Simulation summary

ZrTa2C3 in P-3m1
functional: DFT (PBEsol)
mean atomic volume: 11.5 A^3/atom

Si2CGe in Pm, -0.75% (001) biaxial strain
functional: DFT (r2SCAN)
density of states within about 0.4 eV of the Fermi energy: 0.110 states/eV per atom

ordered Ge0.75Si0.25O2 in R-3, ε = +1.6% along [1-100], all other strain components zero
functional: PBE+D3
directionally averaged hole effective mass (harmonic mean): 0.729 m0

ordered AlP0.5As0.5 in R3m
functional: PET-OMat-S (machine-learned potential)
Hill shear modulus: 42.86 GPa
aggregate Young's modulus Y (VRH): 107.8 GPa
elastic stiffness coefficient c11: 138.7 GPa
elastic stiffness coefficient c12: 45.43 GPa
elastic stiffness coefficient c13: 36.92 GPa
elastic stiffness coefficient c33: 149.8 GPa